Compound, Space group, experimental value, Method, Result
indium bismuthide, "P4/nmm, tetragonal", -, r2SCAN+rVV10, D_calc 9.29 g/cm3; energy relative to competing phases 135 meV atom⁻¹; cohesive energy (E_coh) 2.50 eV atom⁻¹; DOS at EF 0.42 per eV per atom
palladium hydride, "P3m1, trigonal", PdH (Fm-3m): cohesive energy 3.29 eV per atom, r2SCAN, D_calc 9.82 g/cm3; energy relative to competing phases 29 meV atom⁻¹; cohesive energy (E_coh) 3.30 eV atom⁻¹; DOS at EF 0.22 per eV per atom
BeNaSb, "P6_3/mmc, hexagonal", "density 3.71 g/cm³ (Ni2In type, directly measured density)", r2SCAN, D_calc 3.68 g/cm3
O2Tl3Y2, "I4/mmm, tetragonal", -, r2SCAN+rVV10, D_calc 9.20 g/cm3; energy relative to competing phases 5 meV atom⁻¹; cohesive energy (E_coh) 5.05 eV atom⁻¹; DOS at EF 0.27 per eV per atom
BaH4Pt, "Immm, orthorhombic", -, r2SCAN+rVV10, D_calc 6.71 g/cm3; energy relative to competing phases -34 meV atom⁻¹; cohesive energy (E_coh) 3.59 eV atom⁻¹
BiOF, R-3m, "BiOF (E0_1 type, P4/nmm): density 9.1 g/cm³", r2SCAN, D_calc 8.72 g/cm3; cohesive energy (E_coh) 3.91 eV atom⁻¹
GeIr3Mg2, "R-3m, rhombohedral", -, PBEsol, D_calc 12.12 g/cm3; DOS at EF 0.87 per eV per atom
BIrMo, "P-62m, hexagonal", -, PBE, D_calc 13.65 g/cm3; energy relative to competing phases 214 meV atom⁻¹; cohesive energy (E_coh) 6.84 eV atom⁻¹; DOS at EF 1.00 per eV per atom
ordered Na1.5Li0.5F, "R-3m, rhombohedral", -, r2SCAN+rVV10, D_calc 1.84 g/cm3; energy relative to competing phases 175 meV atom⁻¹; cohesive energy (E_coh) 3.02 eV atom⁻¹; DOS at EF 0.13 per eV per atom
rock-salt thallium(I) iodide, -, "TlI (Cmcm): cohesive energy 2.1 eV per atom; TlI (phase not stated): density 7.1 g/cm³ (one of two forms listed, form not named)", r2SCAN+rVV10, D_calc 6.55 g/cm3; energy relative to competing phases 20 meV atom⁻¹; cohesive energy (E_coh) 2.61 eV atom⁻¹
Bi2S6Ta3, "P-62m, hexagonal", -, r2SCAN, D_calc 7.67 g/cm3; energy relative to competing phases -40 meV atom⁻¹; cohesive energy (E_coh) 5.22 eV atom⁻¹; DOS at EF 0.30 per eV per atom
SbTi2, "I4/mmm, tetragonal", -, r2SCAN, D_calc 6.37 g/cm3; energy relative to competing phases -24 meV atom⁻¹; cohesive energy (E_coh) 4.52 eV atom⁻¹; DOS at EF 0.70 per eV per atom
bromine monochloride, "Aem2, orthorhombic", -, r2SCAN+rVV10, D_calc 3.41 g/cm3; cohesive energy (E_coh) 1.51 eV atom⁻¹
GaMg2Tl, "Fm-3m, cubic", -, PBEsol, D_calc 6.30 g/cm3; DOS at EF 0.30 per eV per atom
N3Ta2V, "P3, trigonal", -, r2SCAN, D_calc 11.72 g/cm3; cohesive energy (E_coh) 7.11 eV atom⁻¹; DOS at EF 0.109 per eV per atom
BaCaNb4O8, "Pma2, orthorhombic", -, r2SCAN, D_calc 5.98 g/cm3; energy relative to competing phases 23 meV atom⁻¹; cohesive energy (E_coh) 6.64 eV atom⁻¹
Y2Po3O9, C2, -, r2SCAN, D_calc 7.68 g/cm3; energy relative to competing phases 28 meV atom⁻¹; cohesive energy (E_coh) 4.95 eV atom⁻¹
CaHgO2, "R-3m, rhombohedral", -, r2SCAN+rVV10, D_calc 6.68 g/cm3; cohesive energy (E_coh) 4.12 eV atom⁻¹
tellurium dioxide, "C2/c, monoclinic", "TeO2 (paratellurite, P41212): density 6.018 g/cm³ (298 K, X-ray diffraction)", PBEsol, D_calc 5.52 g/cm3
Hf3Nb2Si3, "P6_3/mcm, hexagonal", -, r2SCAN, D_calc 9.59 g/cm3; cohesive energy (E_coh) 6.56 eV atom⁻¹; DOS at EF 0.539 per eV per atom
B4N3Ti5, "P-3m1, trigonal", -, r2SCAN, D_calc 4.99 g/cm3; cohesive energy (E_coh) 6.71 eV atom⁻¹; DOS at EF 0.37 per eV per atom
F6MgMn2, "R-3, rhombohedral", -, r2SCAN+U, D_calc 3.05 g/cm3
K2HgTiO4, Amm2, -, r2SCAN+rVV10, D_calc 5.14 g/cm3; energy relative to competing phases 120 meV atom⁻¹; cohesive energy (E_coh) 4.38 eV atom⁻¹
Ir8Mg, "I4/mmm, tetragonal", -, PBEsol, D_calc 20.28 g/cm3; DOS at EF 0.83 per eV per atom
P2RaSn2, "P4_2mc, tetragonal", -, r2SCAN, D_calc 5.59 g/cm3; energy relative to competing phases 24 meV atom⁻¹; cohesive energy (E_coh) 3.48 eV atom⁻¹
boron nitride, "P-6m2, hexagonal", "BN (phase not stated): cohesive energy 6.68 eV per atom (bulk 3D crystal); BN (zincblende, F-43m): density 3.45 g/cm³ (experimental, not X-ray)", r2SCAN, D_calc 2.22 g/cm3; energy relative to competing phases -1241 meV atom⁻¹; cohesive energy (E_coh) 6.87 eV atom⁻¹
BaLiP, "P6_3/mmc, hexagonal", -, r2SCAN+rVV10, D_calc 3.82 g/cm3; energy relative to competing phases -41 meV atom⁻¹; cohesive energy (E_coh) 3.58 eV atom⁻¹
CsInS4Si, "P4/nbm, tetragonal", -, r2SCAN+rVV10, D_calc 2.93 g/cm3; energy relative to competing phases 32 meV atom⁻¹; cohesive energy (E_coh) 3.96 eV atom⁻¹
Al2B4MoTc3, "Amm2, orthorhombic", -, HSE06, D_calc 7.72 g/cm3
RbHTe, P63mc, -, r2SCAN, D_calc 3.15 g/cm3; cohesive energy (E_coh) 2.40 eV atom⁻¹
MgPtSi, F-43m, -, r2SCAN, D_calc 7.89 g/cm3; cohesive energy (E_coh) 4.66 eV atom⁻¹; DOS at EF 0.427 per eV per atom
copper monosulfide, "R-3m, rhombohedral", "CuS (P63/mmc): density 4.76 g/cm³, cohesive energy 670.2 kJ/mol (298.15 K, atomisation enthalpy at 298 K)", r2SCAN+rVV10, D_calc 4.66 g/cm3; energy relative to competing phases 19 meV atom⁻¹; cohesive energy (E_coh) 3.88 eV atom⁻¹; DOS at EF 0.36 per eV per atom